Computed values

| Crystal | Symmetry | Case | Theory | Remark | Result |
|---|---|---|---|---|---|
| CaGePd2Si | #129 | neutral vacancy on the Si sublattice, 40-atom host supercell, chemical potentials taken from the elemental phases | hybrid DFT (HSE06) | doubtful: it includes the strain energy of another functional's geometry | E_f 1.34 eV |
| CeScSi | I4/mmm | - | DFT (r2SCAN) | doubtful: the cell isn't fully relaxed | net spin moment 0.65 μB/atom |